Relaxed structures from a DFT study of Al(Me-amd)(C2H5) adsorbed on Al-terminated Ni2Al3(10-11)

They can include metastable forms and reference structures, such as a clean host or a free molecule. Learned potentials proposed many of the starting structures, and made any amorphous part.

A slab (Al61C6H14N2Ni30), relaxed in rev-vdW-DF2 with the first 50 atoms held:
113
Lattice="11.7163 0 0 -5.5533 10.3166 0 0 0 27.5" pbc="T T F"
Al 5.361 1.13 6
Al 1.908 3.193 6
Al -1.546 5.256 6
Al 6.716 7.32 6
Al 3.262 9.383 6
Al 2.685 0.572 6.108
Al 8.154 1.882 6.054
Al -0.769 2.635 6.108
Al 4.7 3.946 6.054
Al 7.493 4.698 6.108
Al 1.246 6.009 6.054
Al 4.039 6.762 6.108
Al -2.208 8.072 6.054
Al 0.585 8.825 6.108
Al 6.055 10.136 6.054
Ni 9.837 0.777 7.418
Ni 6.383 2.841 7.418
Ni 2.929 4.904 7.418
Ni -0.524 6.967 7.418
Ni -3.978 9.031 7.418
Ni 7.162 0.221 7.528
Ni 3.708 2.284 7.528
Ni 0.254 4.348 7.528
Ni -3.2 6.411 7.528
Ni 5.063 8.474 7.528
Al 2.598 0.427 8.839
Al -0.856 2.49 8.839
Al 7.407 4.553 8.839
Al 3.953 6.617 8.839
Al 0.499 8.68 8.839
Al 5.391 1.179 8.892
Al 8.184 1.932 8.946
Al 1.937 3.243 8.892
Al 4.73 3.995 8.946
Al -1.517 5.306 8.892
Al 1.276 6.059 8.946
Al 6.746 7.369 8.892
Al -2.178 8.122 8.946
Al 3.292 9.433 8.892
Al 6.085 10.185 8.946
Ni 7.074 0.074 10.257
Ni 3.62 2.138 10.257
Ni 0.166 4.201 10.257
Ni -3.287 6.264 10.257
Ni 4.975 8.328 10.257
Ni 0.945 1.582 10.366
Ni 9.207 3.645 10.366
Ni 5.753 5.708 10.366
Ni 2.299 7.771 10.366
Ni -1.155 9.835 10.366
Al 4.672 3.867 11.642
Al 1.205 5.923 11.639
Al -2.264 7.994 11.64
Al 5.998 10.074 11.642
Al 2.584 0.447 11.707
Al 5.402 1.228 11.748
Al 8.093 1.78 11.678
Al -1.484 5.361 11.739
Al 3.977 6.614 11.708
Al 0.522 8.719 11.712
Al 3.329 9.465 11.749
Al -0.819 2.534 11.761
Al 1.984 3.276 11.771
Al 7.428 4.607 11.761
Al 6.753 7.426 11.771
Ni 9.1 3.467 13.122
Ni 9.861 0.847 13.237
Ni 6.434 2.894 13.237
Ni -0.461 7.076 13.203
Ni 2.207 7.588 13.172
Ni -1.271 9.67 13.167
Ni 0.777 1.389 13.3
Ni 2.982 4.994 13.269
Ni 5.664 5.47 13.301
Ni -3.924 9.12 13.267
Al 2.755 0.716 14.432
Al 5.42 1.065 14.429
Al 4.47 3.563 14.378
Al -1.531 5.293 14.383
Al 1.102 5.817 14.443
Al 4.135 6.893 14.433
Al -2.305 7.865 14.446
Al 3.176 9.403 14.429
Al 5.826 9.751 14.377
Al 1.746 3.247 14.458
Al 6.844 7.202 14.458
Al 0.592 8.838 14.493
Al 8.044 1.697 14.589
Al -0.939 2.593 14.671
Al 7.534 4.527 14.674
C 8.474 2.413 16.462
N 10.011 2.63 16.512
N 7.927 3.866 16.518
Al -1.974 4.559 16.786
H 10.741 0.761 17.279
H 5.931 3.599 17.267
H 0.121 2.155 17.432
H 6.621 5.232 17.434
H 8.395 0.547 17.539
H 6.88 1.442 17.541
C -0.935 1.845 17.494
C 6.859 4.158 17.492
C 7.971 1.56 17.612
H 0.112 6.68 17.811
H 0.708 5.111 18.368
H 10.444 2.005 18.529
H 7.153 3.934 18.529
C -1.473 5.345 18.533
H 8.209 1.958 18.615
C -0.037 5.897 18.573
H -2.19 6.154 18.766
H -1.611 4.589 19.328
H 0.219 6.339 19.55

A slab (Al61C6H14N2Ni30), relaxed in rev-vdW-DF2 with the first 50 atoms held:
113
Lattice="11.7163 0 0 -5.5533 10.3166 0 0 0 27.5" pbc="T T F"
Al 5.361 1.13 6
Al 1.908 3.193 6
Al -1.546 5.256 6
Al 6.716 7.32 6
Al 3.262 9.383 6
Al 2.685 0.572 6.108
Al 8.154 1.882 6.054
Al -0.769 2.635 6.108
Al 4.7 3.946 6.054
Al 7.493 4.698 6.108
Al 1.246 6.009 6.054
Al 4.039 6.762 6.108
Al -2.208 8.072 6.054
Al 0.585 8.825 6.108
Al 6.055 10.136 6.054
Ni 9.837 0.777 7.418
Ni 6.383 2.841 7.418
Ni 2.929 4.904 7.418
Ni -0.524 6.967 7.418
Ni -3.978 9.031 7.418
Ni 7.162 0.221 7.528
Ni 3.708 2.284 7.528
Ni 0.254 4.348 7.528
Ni -3.2 6.411 7.528
Ni 5.063 8.474 7.528
Al 2.598 0.427 8.839
Al -0.856 2.49 8.839
Al 7.407 4.553 8.839
Al 3.953 6.617 8.839
Al 0.499 8.68 8.839
Al 5.391 1.179 8.892
Al 8.184 1.932 8.946
Al 1.937 3.243 8.892
Al 4.73 3.995 8.946
Al -1.517 5.306 8.892
Al 1.276 6.059 8.946
Al 6.746 7.369 8.892
Al -2.178 8.122 8.946
Al 3.292 9.433 8.892
Al 6.085 10.185 8.946
Ni 7.074 0.074 10.257
Ni 3.62 2.138 10.257
Ni 0.166 4.201 10.257
Ni -3.287 6.264 10.257
Ni 4.975 8.328 10.257
Ni 0.945 1.582 10.366
Ni 9.207 3.645 10.366
Ni 5.753 5.708 10.366
Ni 2.299 7.771 10.366
Ni -1.155 9.835 10.366
Al 4.673 3.863 11.64
Al 1.188 5.911 11.639
Al -2.267 8.008 11.639
Al 2.602 0.441 11.713
Al 8.102 1.784 11.688
Al -0.833 2.527 11.733
Al 7.417 4.564 11.714
Al 3.978 6.642 11.711
Al 0.511 8.716 11.713
Al 3.326 9.49 11.713
Al 5.992 10.044 11.688
Al 5.411 1.229 11.779
Al 1.98 3.276 11.754
Al -1.508 5.359 11.754
Al 6.779 7.41 11.779
Ni 2.172 7.56 13.136
Ni 9.884 0.857 13.164
Ni 0.841 1.42 13.192
Ni 9.115 3.476 13.193
Ni 5.634 5.529 13.209
Ni -0.495 7.057 13.249
Ni -1.256 9.645 13.207
Ni 6.503 2.91 13.332
Ni 2.995 4.974 13.251
Ni -3.973 9.168 13.331
Al 3.228 9.335 14.342
Al 2.793 0.706 14.438
Al 1.869 3.202 14.435
Al 4.535 3.594 14.388
Al 7.559 4.855 14.44
Al -1.521 5.226 14.435
Al 1.092 5.752 14.424
Al -2.438 7.761 14.387
Al 5.518 1.044 14.466
Al 4.015 6.793 14.485
Al 6.571 7.416 14.467
Al 0.618 8.812 14.491
Al -0.771 2.63 14.587
Al 8.208 1.743 14.677
Al 5.904 10.113 14.672
N 11.04 0.425 16.514
N 8.961 1.673 16.519
C 10.5 1.881 16.46
Al 3.659 10.056 16.763
H 1.294 0.66 17.338
H 8.25 3.525 17.344
C 0.353 0.11 17.523
H 7.144 2.135 17.463
C 8.202 2.436 17.529
H 0.39 2.839 17.532
H -1.119 3.747 17.535
H -4.973 9.35 17.456
C -0.702 2.732 17.608
H 2.655 7.242 17.777
H 4.326 7.375 18.341
C 3.296 7.712 18.543
C 3.179 9.244 18.504
H 0.023 0.32 18.552
H 8.543 2.242 18.558
H -0.938 2.336 18.612
H 2.141 9.545 18.739
H 3.805 9.693 19.297
H 3 7.29 19.518

A slab (Al61C6H14N2Ni30), relaxed in rev-vdW-DF2 with the first 50 atoms held:
113
Lattice="11.7163 0 0 -5.5533 10.3166 0 0 0 27.5" pbc="T T F"
Al 5.361 1.13 6
Al 1.908 3.193 6
Al -1.546 5.256 6
Al 6.716 7.32 6
Al 3.262 9.383 6
Al 2.685 0.572 6.107
Al 8.154 1.882 6.054
Al -0.769 2.635 6.107
Al 4.7 3.946 6.054
Al 7.493 4.698 6.107
Al 1.246 6.009 6.054
Al 4.039 6.762 6.107
Al -2.208 8.072 6.054
Al 0.585 8.825 6.107
Al 6.055 10.136 6.054
Ni 9.837 0.777 7.418
Ni 6.383 2.841 7.418
Ni 2.929 4.904 7.418
Ni -0.524 6.967 7.418
Ni -3.978 9.031 7.418
Ni 7.162 0.221 7.528
Ni 3.708 2.284 7.528
Ni 0.254 4.348 7.528
Ni -3.2 6.411 7.528
Ni 5.063 8.474 7.528
Al 2.598 0.427 8.839
Al -0.856 2.49 8.839
Al 7.407 4.553 8.839
Al 3.953 6.617 8.839
Al 0.499 8.68 8.839
Al 5.391 1.179 8.892
Al 8.184 1.932 8.946
Al 1.937 3.243 8.892
Al 4.73 3.995 8.946
Al -1.517 5.306 8.892
Al 1.276 6.059 8.946
Al 6.746 7.369 8.892
Al -2.178 8.122 8.946
Al 3.292 9.433 8.892
Al 6.085 10.185 8.946
Ni 7.074 0.074 10.257
Ni 3.62 2.138 10.257
Ni 0.166 4.201 10.257
Ni -3.287 6.264 10.257
Ni 4.975 8.328 10.257
Ni 0.945 1.582 10.366
Ni 9.207 3.645 10.366
Ni 5.753 5.708 10.366
Ni 2.299 7.771 10.366
Ni -1.155 9.835 10.366
Al 8.096 1.785 11.639
Al 4.64 3.882 11.639
Al 6.027 10.053 11.639
Al 2.609 0.436 11.713
Al -0.83 2.516 11.712
Al 7.418 4.588 11.712
Al -1.483 5.362 11.716
Al 1.183 5.917 11.688
Al 3.956 6.629 11.713
Al -2.259 7.973 11.688
Al 0.522 8.718 11.733
Al 5.4 1.233 11.754
Al 1.97 3.284 11.78
Al 6.766 7.418 11.779
Al 3.334 9.466 11.753
Ni 9.082 3.434 13.138
Ni 9.903 0.846 13.249
Ni 0.826 1.402 13.206
Ni 6.414 2.931 13.249
Ni 5.652 5.518 13.207
Ni -0.478 7.047 13.162
Ni 2.194 7.609 13.195
Ni -1.247 9.666 13.193
Ni 2.933 5.042 13.333
Ni -3.858 9.1 13.332
Al 2.752 0.73 14.438
Al 5.387 1.1 14.434
Al 8 1.624 14.423
Al 4.469 3.634 14.387
Al -1.578 5.206 14.352
Al 4.149 6.897 14.436
Al 3.224 9.392 14.433
Al 5.89 9.784 14.386
Al -0.793 2.661 14.487
Al 1.761 3.288 14.468
Al 7.529 4.688 14.489
Al 6.872 7.235 14.466
Al 0.584 8.821 14.588
Al 1.086 5.985 14.671
Al -2.153 7.926 14.673
N 0.682 6.622 16.523
N -1.398 7.861 16.517
C 0.138 8.078 16.461
Al -1.141 5.927 16.784
H 2.698 6.875 17.217
H -2.124 9.722 17.308
H -3.222 8.328 17.443
H 1.982 5.262 17.455
C 1.766 6.342 17.484
C -2.167 8.636 17.51
H 1.734 9.042 17.544
H 0.22 9.943 17.537
C 0.642 8.929 17.612
H -1.691 4.037 18.401
C -1.733 5.135 18.503
H 1.502 6.606 18.518
H -1.832 8.463 18.544
H -2.812 5.371 18.578
H 0.4 8.531 18.614
H 0.037 5.229 19.797
C -1.009 5.571 19.787
H -0.99 6.667 19.904
H -1.489 5.164 20.693

A slab (Al61C6H14N2Ni30), relaxed in rev-vdW-DF2 with the first 50 atoms held:
113
Lattice="11.7163 0 0 -5.5533 10.3166 0 0 0 27.5" pbc="T T F"
Al 5.361 1.13 6
Al 1.908 3.193 6
Al -1.546 5.256 6
Al 6.716 7.32 6
Al 3.262 9.383 6
Al 2.685 0.572 6.108
Al 8.154 1.882 6.054
Al -0.769 2.635 6.108
Al 4.7 3.946 6.054
Al 7.493 4.698 6.108
Al 1.246 6.009 6.054
Al 4.039 6.762 6.108
Al -2.208 8.072 6.054
Al 0.585 8.825 6.108
Al 6.055 10.136 6.054
Ni 9.837 0.777 7.418
Ni 6.383 2.841 7.418
Ni 2.929 4.904 7.418
Ni -0.524 6.967 7.418
Ni -3.978 9.031 7.418
Ni 7.162 0.221 7.528
Ni 3.708 2.284 7.528
Ni 0.254 4.348 7.528
Ni -3.2 6.411 7.528
Ni 5.063 8.474 7.528
Al 2.598 0.427 8.839
Al -0.856 2.49 8.839
Al 7.407 4.553 8.839
Al 3.953 6.617 8.839
Al 0.499 8.68 8.839
Al 5.391 1.179 8.892
Al 8.184 1.932 8.946
Al 1.937 3.243 8.892
Al 4.73 3.995 8.946
Al -1.517 5.306 8.892
Al 1.276 6.059 8.946
Al 6.746 7.369 8.892
Al -2.178 8.122 8.946
Al 3.292 9.433 8.892
Al 6.085 10.185 8.946
Ni 7.074 0.074 10.257
Ni 3.62 2.138 10.257
Ni 0.166 4.201 10.257
Ni -3.287 6.264 10.257
Ni 4.975 8.328 10.257
Ni 0.945 1.582 10.366
Ni 9.207 3.645 10.366
Ni 5.753 5.708 10.366
Ni 2.299 7.771 10.366
Ni -1.155 9.835 10.366
Al 4.673 3.863 11.64
Al 1.188 5.911 11.639
Al -2.267 8.008 11.639
Al 2.602 0.441 11.713
Al 8.103 1.784 11.688
Al -0.834 2.527 11.732
Al 7.417 4.564 11.714
Al 3.978 6.642 11.711
Al 0.511 8.716 11.713
Al 3.326 9.49 11.713
Al 5.992 10.044 11.688
Al 5.411 1.229 11.779
Al 1.98 3.276 11.754
Al -1.508 5.359 11.754
Al 6.779 7.41 11.779
Ni 2.173 7.56 13.136
Ni 9.884 0.857 13.164
Ni 0.841 1.421 13.192
Ni 9.115 3.476 13.193
Ni 5.634 5.529 13.208
Ni -0.494 7.057 13.249
Ni -1.256 9.645 13.207
Ni 6.503 2.91 13.332
Ni 2.995 4.974 13.251
Ni -3.972 9.169 13.33
Al 3.228 9.334 14.344
Al 2.793 0.706 14.438
Al 1.869 3.202 14.435
Al 4.536 3.594 14.388
Al 7.56 4.856 14.44
Al -1.521 5.226 14.435
Al 1.093 5.752 14.424
Al -2.438 7.761 14.387
Al 5.518 1.044 14.466
Al 4.015 6.792 14.485
Al 6.571 7.416 14.466
Al 0.618 8.812 14.491
Al -0.771 2.63 14.587
Al 8.208 1.742 14.677
Al 5.905 10.113 14.672
N 11.042 0.426 16.512
N 8.962 1.672 16.519
C 10.501 1.881 16.459
Al 3.662 10.056 16.765
H 1.295 0.665 17.339
H 8.249 3.523 17.345
C 0.356 0.111 17.521
H 7.145 2.132 17.464
C 8.203 2.434 17.53
H 0.391 2.841 17.53
H -1.12 3.747 17.535
H -4.966 9.352 17.451
C -0.702 2.732 17.607
H 2.844 7.198 17.814
H 4.489 7.464 18.403
C 3.204 9.245 18.512
H 0.025 0.317 18.55
H 8.544 2.24 18.558
H -0.936 2.336 18.611
C 3.434 7.727 18.581
H 2.144 9.474 18.725
H 3.783 9.753 19.306
H 3.153 7.302 19.559

A slab (Al61C6H14N2Ni30), relaxed in rev-vdW-DF2 with the first 50 atoms held:
113
Lattice="11.7163 0 0 -5.5533 10.3166 0 0 0 27.5" pbc="T T F"
Al 5.361 1.13 6
Al 1.908 3.193 6
Al -1.546 5.256 6
Al 6.716 7.32 6
Al 3.262 9.383 6
Al 2.685 0.572 6.108
Al 8.154 1.882 6.054
Al -0.769 2.635 6.108
Al 4.7 3.946 6.054
Al 7.493 4.698 6.108
Al 1.246 6.009 6.054
Al 4.039 6.762 6.108
Al -2.208 8.072 6.054
Al 0.585 8.825 6.108
Al 6.055 10.136 6.054
Ni 9.837 0.777 7.418
Ni 6.383 2.841 7.418
Ni 2.929 4.904 7.418
Ni -0.524 6.967 7.418
Ni -3.978 9.031 7.418
Ni 7.162 0.221 7.528
Ni 3.708 2.284 7.528
Ni 0.254 4.348 7.528
Ni -3.2 6.411 7.528
Ni 5.063 8.474 7.528
Al 2.598 0.427 8.839
Al -0.856 2.49 8.839
Al 7.407 4.553 8.839
Al 3.953 6.617 8.839
Al 0.499 8.68 8.839
Al 5.391 1.179 8.892
Al 8.184 1.932 8.946
Al 1.937 3.243 8.892
Al 4.73 3.995 8.946
Al -1.517 5.306 8.892
Al 1.276 6.059 8.946
Al 6.746 7.369 8.892
Al -2.178 8.122 8.946
Al 3.292 9.433 8.892
Al 6.085 10.185 8.946
Ni 7.074 0.074 10.257
Ni 3.62 2.138 10.257
Ni 0.166 4.201 10.257
Ni -3.287 6.264 10.257
Ni 4.975 8.328 10.257
Ni 0.945 1.582 10.366
Ni 9.207 3.645 10.366
Ni 5.753 5.708 10.366
Ni 2.299 7.771 10.366
Ni -1.155 9.835 10.366
Al 8.125 1.799 11.634
Al 1.202 5.922 11.641
Al -2.274 8.004 11.623
Al 2.628 0.468 11.746
Al 5.439 1.229 11.745
Al -0.839 2.529 11.738
Al 4.64 3.869 11.653
Al 7.417 4.575 11.704
Al 3.976 6.653 11.748
Al 0.521 8.701 11.692
Al 3.307 9.482 11.749
Al 5.994 10.034 11.685
Al 1.956 3.276 11.806
Al -1.503 5.367 11.755
Al 6.775 7.4 11.759
Ni 0.856 1.431 13.14
Ni -1.228 9.641 13.145
Ni 9.917 0.824 13.245
Ni 6.458 2.937 13.249
Ni 9.081 3.471 13.204
Ni 5.632 5.529 13.21
Ni -0.485 7.086 13.223
Ni 2.194 7.578 13.193
Ni -3.985 9.115 13.236
Ni 2.958 4.956 13.298
Al 5.361 1.122 14.434
Al 8.002 1.546 14.374
Al 4.538 3.646 14.419
Al 7.543 4.846 14.447
Al -1.536 5.249 14.438
Al 1.04 5.72 14.385
Al 6.543 7.435 14.439
Al -2.422 7.789 14.373
Al 0.675 8.918 14.437
Al 3.419 9.285 14.416
Al 2.764 0.464 14.528
Al -0.827 2.629 14.542
Al 1.883 3.101 14.629
Al 3.995 6.703 14.556
Al 6.071 10.188 14.732
C -0.194 2.205 16.45
N 1.252 2.763 16.509
N 0.032 0.676 16.556
Al 1.957 0.966 16.875
H 0.96 4.758 17.241
H -1.201 3.837 17.434
H 2.6 4.089 17.418
H 4.338 10.283 17.381
H 9.621 2.315 17.465
C 1.528 3.838 17.475
C -1.087 2.749 17.552
H 5.738 9.205 17.562
C 5.424 10.261 17.583
H 4.789 0.593 18.132
H 1.306 3.547 18.514
H 11.154 0.33 18.599
H -0.723 2.554 18.576
C 2.668 0.653 18.698
H 4.245 2.188 18.664
C 4.131 1.107 18.851
H -2.966 9.893 18.933
H 2.031 1.167 19.443
H 4.531 0.912 19.86
